Relaxed structures from a DFT study of the reaction WCl6* → WCl5* + Cl* on Si-terminated tetragonal WSi2(112) precovered with 7.2 H per nm²

They can include metastable forms and reference structures, such as a clean host or a free molecule. Learned potentials proposed many of the starting structures, and made any amorphous part.

A slab (H9Si60W24), relaxed in rev-vdW-DF2 with the first 48 atoms held:
93
Lattice="12.8777 0 0 -3.2607 9.6582 0 0 0 27.5" pbc="T T F"
Si 3.079 3.092 6
Si 9.518 3.092 6
Si -0.154 6.311 6
Si 6.285 6.311 6
Si 3.051 9.531 6
Si 9.49 9.531 6
Si 5.51 2.3 6.67
Si 11.949 2.3 6.67
Si 2.276 5.519 6.67
Si 8.715 5.519 6.67
Si -0.957 8.739 6.67
Si 5.482 8.739 6.67
W 1.479 1.485 7.322
W 7.918 1.485 7.322
W 4.685 4.705 7.322
W 11.124 4.705 7.322
W 1.451 7.924 7.322
W 7.89 7.924 7.322
Si 3.887 0.671 7.973
Si 10.326 0.671 7.973
Si 0.654 3.89 7.973
Si 7.093 3.89 7.973
Si 3.86 7.109 7.973
Si 10.299 7.109 7.973
Si 3.085 3.098 8.643
Si 9.524 3.098 8.643
Si -0.148 6.317 8.643
Si 6.29 6.317 8.643
Si 3.057 9.537 8.643
Si 9.496 9.537 8.643
W 5.493 2.283 9.294
W 11.932 2.283 9.294
W 2.26 5.503 9.294
W 8.699 5.503 9.294
W -0.973 8.722 9.294
W 5.465 8.722 9.294
Si 1.462 1.468 9.946
Si 7.901 1.468 9.946
Si 4.668 4.688 9.946
Si 11.107 4.688 9.946
Si 1.435 7.907 9.946
Si 7.874 7.907 9.946
Si 3.893 0.676 10.616
Si 10.332 0.676 10.616
Si 0.66 3.896 10.616
Si 7.099 3.896 10.616
Si 3.866 7.115 10.616
Si 10.304 7.115 10.616
W 3.088 3.074 11.28
W 9.517 3.083 11.305
W -0.169 6.32 11.285
W 6.276 6.31 11.343
W 3.045 9.52 11.307
W 9.479 9.513 11.306
Si 5.428 8.777 11.823
Si 5.502 2.287 11.887
Si 11.947 2.29 11.875
Si 2.262 5.519 11.85
Si 8.705 5.5 11.899
Si -0.969 8.733 11.882
Si 11.134 4.679 12.749
Si 7.96 7.88 12.684
Si 1.472 1.463 12.779
Si 7.916 1.457 12.77
Si 4.662 4.643 12.753
Si 1.431 7.907 12.773
W 3.89 0.682 13.226
W 10.363 0.705 13.235
W 0.668 3.897 13.173
W 7.121 3.887 13.239
W 10.316 7.12 13.24
W 3.86 7.124 13.298
Si 3.119 3.021 13.889
Si 9.552 3.027 13.885
Si -0.151 6.271 13.876
Si 3.049 9.498 13.906
Si 9.522 9.491 13.894
Si 6.264 6.115 13.96
Si 5.955 8.404 14.162
Si 2.386 5.333 14.295
Si 5.72 2.137 14.515
Si -0.64 2.155 14.522
Si 9.053 5.29 14.521
Si -0.736 8.586 14.508
H 7.095 3.498 14.95
H 10.05 0.192 14.968
H 3.819 0.397 14.954
H 10.179 6.883 14.97
H 3.942 6.969 15.046
H 12.127 2.146 16.025
H 5.563 2.162 16.007
H 8.889 5.297 16.013
H -0.851 8.576 16.004
